Simulation summary

When the gas-phase reaction AlF3(AsH3) → AlF3 + AsH3 is calculated with ωB97M(2)//PBE0-D3(BJ) (remark: this method missed its lab check), the bond dissociation enthalpy at 298 K is 66.9 kJ/mol. When the gas-phase reaction TiCp2I2 → TiCp2I + I is calculated with ωB97M(2)//PBE0-D3(BJ), the bond dissociation enthalpy at 298 K is 202.8 kJ/mol. We ran r2SCAN-D4//PBE0-D3(BJ) on the gas-phase reaction Ru(iPr-fmd)2 → Ru(iPr-fmd) + iPr-fmd (iPr-fmd: N,N'-diisopropylformamidinato) (remark: not checked against measurements; a ground state's spin is unsure) and found that its bond dissociation enthalpy at 298 K is 426.8 kJ/mol. We ran PBE0-D3(BJ) on the gas-phase reaction SnH3Br → SnH2Br + H and found that its bond dissociation enthalpy at 298 K is 296.2 kJ/mol and its reaction entropy at 298 K and 1 bar is 125 J/(mol K). When the gas-phase reaction SbMe2(NMe2) → SbMe2 + NMe2 is calculated with CCSD(T)//PBE0-D3(BJ) (remark: not checked against measurements), the bond dissociation enthalpy at 298 K is 225.6 kJ/mol. When the gas-phase reaction ZnEt2(py) → ZnEt2 + pyridine (py: pyridine) is calculated with ωB97M(2)//PBE0-D3(BJ) (remark: not checked against measurements), the bond dissociation enthalpy at 298 K is 43.6 kJ/mol. We ran r2SCAN-D4//PBE0-D3(BJ) on the gas-phase reaction As(iPr)3 → As(iPr)2 + iPr and found that its bond dissociation enthalpy at 298 K is 213.2 kJ/mol. When the gas-phase reaction SnH3(SiH3) → SnH2(SiH3) + H is calculated with CCSD(T)//PBE0-D3(BJ), the bond dissociation enthalpy at 298 K is 311.2 kJ/mol. We ran r2SCAN-D4//PBE0-D3(BJ) on the gas-phase reaction MoFCl5 → MoCl5 + F and found that its bond dissociation enthalpy at 298 K is 316.7 kJ/mol. We ran r2SCAN-D4//PBE0-D3(BJ) on the gas-phase reaction AlMe2(CH2SiMe3) → AlMe2 + CH2SiMe3 (remark: not checked against measurements) and found that its bond dissociation enthalpy at 298 K is 327.9 kJ/mol. When the gas-phase reaction MgF2 → MgF + F is calculated with PBE0-D3(BJ) (remark: not checked against measurements), the bond dissociation enthalpy at 298 K is 554.1 kJ/mol and the reaction entropy at 298 K and 1 bar is 133 J/(mol K). When the gas-phase reaction Pt(MeCp)Me3 → Pt(MeCp)Me2 + Me is calculated with CCSD(T)//PBE0-D3(BJ) (remark: not checked against measurements), the bond dissociation enthalpy at 298 K is 227.1 kJ/mol. We ran CCSD(T)//PBE0-D3(BJ) on the gas-phase reaction BCl3 → BCl2 + Cl (remark: not checked against measurements) and found that its bond dissociation enthalpy at 298 K is 488.1 kJ/mol. We ran ωB97M-V//PBE0-D3(BJ) on the gas-phase reaction GeHBr3 → GeBr3 + H and found that its bond dissociation enthalpy at 298 K is 310.8 kJ/mol, its Gibbs energy of reaction at 298 K and 1 bar is 275 kJ/mol, its Gibbs energy of reaction at 500 K and 1 bar is 250 kJ/mol and its Gibbs energy of reaction at 700 K and 1 bar is 225 kJ/mol. We ran ωB97M-V//PBE0-D3(BJ) on the gas-phase reaction Si(NHMe)(NMe2)3 → Si(NMe2)3 + NHMe (remark: not checked against measurements) and found that its bond dissociation enthalpy at 298 K is 445.4 kJ/mol, its Gibbs energy of reaction at 298 K and 1 bar is 386 kJ/mol, its Gibbs energy of reaction at 500 K and 1 bar is 345 kJ/mol and its Gibbs energy of reaction at 700 K and 1 bar is 305 kJ/mol. We ran ωB97M(2)//PBE0-D3(BJ) on the gas-phase reaction TiCl4(SMe2) → TiCl4 + Me2S (remark: not checked against measurements) and found that its bond dissociation enthalpy at 298 K is 51.0 kJ/mol.